Simulation summary

SiPh(OMe)3 adsorbed on TiN(111), with a full layer of NH in the places of the next N (coverage 0.68 per nm², intact) was studied in r2SCAN+rVV10 (remark: an idealized termination), where its shortest nonbonded distance from adsorbate O to surface H equals 2.33 Å and its largest change in Si-O bond length on adsorption equals 0.011 Å.
Cr(CO)6 on Si(111) terminated by one H atom per surface Si atom (molecular adsorption, coverage 0.87 nm⁻²) was studied in r2SCAN+rVV10, where its shortest nonbonded distance from adsorbate O to surface H equals 2.79 Å.
W(CO)6 adsorbed on a β-Si3N4(0001) surface terminated with 6.0 OH nm⁻² and 6.0 NH nm⁻² (molecular adsorption, coverage 0.67 nm⁻²) was studied in r2SCAN+rVV10 (remark: the surface is metastable, as it has a lower form), where its shortest nonbonded distance from adsorbate O to surface H equals 2.44 Å.
Within r2SCAN+rVV10, W(CO)6 adsorbed on α-cristobalite SiO2(101) with 2.4 OSiMe3 and 2.4 OH per nm² (coverage 0.61 per nm², intact) (remark: one of several forms of this termination) is found to have a shortest nonbonded distance from adsorbate O to surface H of 2.65 Å.